Calculations on a neutral Si vacancy (site 1 of 8) in Zr3Ti4NiSi8 in Pm (32-atom cell, from the pure elements) with HSE06 (remark: doubtful: it includes the strain energy of another functional's geometry) yield an E_f of 3.2 eV. With r2SCAN, we obtain for a neutral thallium vacancy in Tl₃BO₃ in P6₃/m, #176 (simulation box of 28 atoms) an average outward relaxation of the first-neighbor shell around the defect of 0.159 Å and a largest atomic shift in the host crystal of 0.280 Å. With HISS, we obtain for a slab cut parallel to the (11-20) plane of potassium copper cobalt hydride K₂CuCoH₆ (thickness t ≈ 11 Å (ordered-cell indices)) an electron affinity χ of 1.5 eV. With MS-B86bl, we obtain for MgZnHfO4 in Cm a me* of 0.41 mₑ. Calculations on a (001)-oriented surface of strontium vanadium nitride Sr₂VN₃ in C2/c, #15 (12.2-Å-thick slab) with PBEsol yield an electron affinity χ of 2.3 eV. With r2SCAN, we obtain for neutral fluorine at an interstitial site in tin germanide SnGe₂ in Pmm2, #25 (24-atom supercell, Sn-rich conditions) an E_f of -2.3 eV. Calculations on the (001) intermetallic NiPt surface in I4₁/amd, #141 (9.5-Å-thick slab) with r2SCAN yield a density of states within about 0.2 eV of the Fermi energy of 1.077 states/eV per atom, a spin polarisation of the electronic states near the Fermi level of -76.35 % and a maximum site-projected spin moment of 1.032 Bohr magnetons. Calculations on As substituting for Se (next to 2 Pd and 1 Sn) in PdSnSe4 in C2/m (1 in 24) with r2SCAN (remark: doubtful: it includes the strain energy of another functional's geometry) yield a substitutional energy of 0.9 eV. With WC, we obtain for the (100) K₂CdGeSe₄ surface in I-42m, #121 (11.9-Å-thick slab) a valence band maximum below the vacuum level of 5.6 eV. With LDA, we obtain for BaMg₂PNO₈ in P3, #143 a mean atomic volume of 14 Å3/atom. Calculations on the (110) intermetallic MnFe₄Ni₅ surface in P4/m, #83 (3.9-Å-thick slab) with r2SCAN yield an E_vac − EF of 4.0 eV. Calculations on the rubidium cadmium zinc fluoride Rb₂CdZnF₆ in Fm-3m, #225 with r2SCAN yield an energy at which optical absorption first reaches 10 per micrometre of 6.225 eV, a power reflection coefficient at 589 nm of 4.356 %, a refractive index at 589 nm of 1.528, an absorption index k at 589 nm of 0.000, a refractive index at 193 nm of 1.839 and an absorption index k at 193 nm of 0.212. Calculations on a neutral arsenic interstitial in In₇As₅Sb₂ in Immm, #71 (28-atom cell, chemical potentials of the pure elements) with HSE06 (remark: doubtful: it includes the strain energy of another functional's geometry) yield an E_f of 0.2 eV. Calculations on substitutional cadmium on the strontium site in tetragonal SrHfO₃ (sublattice concentration 1/8) with M08-HX (remark: doubtful: the cell's symmetry or starting geometry may have kept it from a lower structure) yield a computed energy of the lowest unoccupied state relative to the highest occupied state of 8.096 eV. Calculations on substitutional nitrogen on the sulfur site (site 1 of 3) in NbW₃S₃Se₅ in P3m1, #156 (sublattice concentration 1/9) with optB88-vdW yield a density of states within about 0.4 eV of the Fermi energy of 0.316 states/eV per atom. With r2SCAN, we obtain for Cd substituting for In in Tl3In2I5 in C2/m (1 in 6) a lattice constant a of 16.41 Å, a cell length b of 4.946 Å, a unit-cell edge length c of 12.11 Å, a mean dopant–neighbour distance over the 6 closest atoms of 3.346 Å and a lattice volume change on a per-atom basis of -1.310 %.